Simulation summary

Calculations on CGe2Nb2Th (P4/mmm, No. 123) with r2SCAN+rVV10 yield a highest ⁹³Nb NQR transition frequency ν_NQR of 23.53 MHz.
With r2SCAN+rVV10, we obtain for NbRhTe2 (Cmce, No. 64) a highest ⁹³Nb NQR transition frequency ν_NQR of 12.77 MHz.